{"formula": "Ti2Ru3Ir3Al4", "sg": "Imm2", "case": "Co substituting for Ir (next to 6 Al, 4 Ir, 2 Ru and 2 Ti), 1 in 6", "xc": "r²SCAN+rVV10", "substitution energy E_sub [eV]": 1.28}
{"formula": "AlGa₃In₄N₈", "sg": "No. 35", "case": "N-site As (next to 3 Ga and 1 In), 1/16 substitution", "xc": "r²SCAN+D4", "substitution energy E_sub [eV]": 2.23}
{"formula": "Ga₂Se₂Te", "sg": "No. 109", "case": "Ga-site Hg, 1/16 substitution", "xc": "DFT-LDA", "remark": "doubtful: it includes the strain energy of another functional's geometry", "substitution energy E_sub [eV]": 1.53}
{"formula": "Hf2V3Pt", "sg": "R-3m", "case": "Zn substituting for Pt, 1 in 4", "xc": "TM", "remark": "doubtful: it includes the strain energy of another functional's geometry", "substitution energy E_sub [eV]": 2.28}
{"formula": "PdMg₂Sr", "sg": "No. 63", "case": "Sr-site Ca, 1/8 substitution", "xc": "PET-OMat-S (machine-learned potential)", "substitution energy E_sub [eV]": -0.03}
{"formula": "Ga₃Au₄Ba₂Sb", "sg": "No. 21", "case": "Ba-site K, 1/6 substitution", "xc": "r2SCAN meta-GGA", "substitution energy E_sub [eV]": 1.44}
{"formula": "MoTaS₃Se", "sg": "No. 156", "case": "Se-site Bi (next to 3 Ta), 1/6 substitution", "xc": "HSE06+D3(BJ)", "remark": "doubtful: it includes the strain energy of another functional's geometry", "substitution energy E_sub [eV]": 1.72}
{"formula": "HgCd₅Se₆", "sg": "No. 157", "case": "Cd-site Au (site 2 of 2), 1/15 substitution", "xc": "DFT (PBEsol)", "substitution energy E_sub [eV]": 1.98}
{"formula": "NbTaAsP", "sg": "No. 1", "case": "Nb-site Hf (next to 2 As and 4 P), 1/12 substitution", "xc": "TM", "remark": "doubtful: it includes the strain energy of another functional's geometry", "substitution energy E_sub [eV]": -0.35}
{"formula": "Al₄NiLa₂Ge₂", "sg": "No. 139", "case": "La-site Sr, 1/8 substitution", "xc": "r²SCAN+rVV10", "substitution energy E_sub [eV]": 0.68}
{"formula": "cadmium gallate (CdGa₂O₄)", "sg": "No. 111", "case": "Ga-site Zn, 1/8 substitution", "xc": "r²SCAN+D3(BJ)", "substitution energy E_sub [eV]": 3.42}
{"formula": "BiNiF6", "sg": "R-3", "case": "Cd substituting for Ni, 1 in 4", "xc": "DFT-LDA", "remark": "doubtful: it includes the strain energy of another functional's geometry", "substitution energy E_sub [eV]": -1.28}
{"formula": "MoP2", "sg": "Cmc21", "case": "Ag substituting for Mo, 1 in 12", "xc": "HSE06 hybrid DFT", "remark": "doubtful: it includes the strain energy of another functional's geometry", "substitution energy E_sub [eV]": 4.55}
{"formula": "Ga₂Ba₃Ge₂", "sg": "No. 71", "case": "Ga-site Sn, 1/10 substitution", "xc": "HSE06 hybrid DFT", "remark": "doubtful: it includes the strain energy of another functional's geometry", "substitution energy E_sub [eV]": -0.04}
{"formula": "MgSc2SnO6", "sg": "R3", "case": "Ag substituting for Mg, 1 in 4", "xc": "MS1", "remark": "doubtful: it includes the strain energy of another functional's geometry", "substitution energy E_sub [eV]": 6.67}
{"formula": "Cd₂Ba", "sg": "No. 74", "case": "Ba-site Sr, 1/8 substitution", "xc": "PET-OMat-S (machine-learned potential)", "substitution energy E_sub [eV]": 0.02}
{"formula": "Hf₃Sc₅N₈", "sg": "No. 166", "case": "N-site As (next to 3 Hf and 3 Sc), 1/16 substitution", "xc": "optB88-vdW", "remark": "doubtful: it includes the strain energy of another functional's geometry", "substitution energy E_sub [eV]": 5.73}
{"formula": "In₇Mg", "sg": "No. 225", "case": "Mg-site Al, 1/4 substitution", "xc": "HSE06 hybrid DFT", "substitution energy E_sub [eV]": 0.83}
{"formula": "TiZrMg₂N₄", "sg": "No. 10", "case": "N-site C (next to 3 Mg, 1 Ti and 2 Zr), 1/16 substitution", "xc": "BEEF-vdW", "substitution energy E_sub [eV]": 3.54}
{"formula": "AuAgSn4", "sg": "C2/m", "case": "As substituting for Sn, 1 in 16", "xc": "r2SCAN meta-GGA", "substitution energy E_sub [eV]": 0.21}
{"formula": "Sc₈As₃Se₄", "sg": "No. 12", "case": "As-site Sn (site 2 of 2), 1/6 substitution", "xc": "mBEEF", "remark": "doubtful: it includes the strain energy of another functional's geometry", "substitution energy E_sub [eV]": 2.09}
{"formula": "Ni₄Ti₃", "sg": "No. 148", "case": "Ni-site Na (14-fold site), 1/16 substitution", "xc": "AM05", "remark": "doubtful: it includes the strain energy of another functional's geometry", "substitution energy E_sub [eV]": 3.15}
{"formula": "TaW3S7Se", "sg": "Pm", "case": "Cl substituting for S (site 5 of 7), 1 in 28", "xc": "rev-vdW-DF2", "remark": "doubtful: it includes the strain energy of another functional's geometry", "substitution energy E_sub [eV]": -0.18}
{"formula": "molybdenum phosphide (MoP)", "sg": "No. 156", "case": "Mo-site Lu, 1/18 substitution", "xc": "HSE06 hybrid DFT", "substitution energy E_sub [eV]": 0.27}